[DFT-LDA] trigonal ReMo3S6Se2 (space group P3m1): mean density of states in a window of roughly ±0.4 eV centred on EF = 0.216 states/eV per atom
[PBE+D3(BJ)] SnGeSi2O8 (space group C2): mean atomic volume = 13.8 Å³ per atom
[DFT (r2SCAN)] MoW2S3Se3, nanosheet, +1.2% in-plane uniaxial strain perpendicular to the shortest lattice vector: elastic strain energy = 1.659 meV/atom, uniaxial stress as force per unit width (positive for tension) = 1.504 N/m
[PET-OMAD-S (machine-learned potential)] monoclinic PZT 60/40 (space group Cm), uniaxial strain ε = +1% along [100]: elastic strain energy = 0.295 meV/atom, tension-positive uniaxial stress = 0.699 GPa